Calculated properties

Q: What does DFT-r2SCAN give for YPt2ZnGa2 (space group P-3m1)?
A: The Re(ε) at 633 nm is -7.7 and the dielectric loss factor ε″ at 633 nm wavelength is 9.5.

Task: estimate the r²SCAN+rVV10 result for FrCuO (space group Cmcm).
Answer: average volume per atom 26 Å³/atom